DFT results

CsHK₂O₈Se₂ (Cm); MACE-MPA-0 (machine-learned potential) (remark: doubtful: the cell and its end members may not have kept one structure); E_mix (ref. Cs₃HSe₂O₈ and K₃HSe₂O₈, both C2/m): 8.249 meV per atom